Pb3GeS3Se (R3m) was studied in HSE06, where its calculated lowest direct bandgap equals 0.786 eV.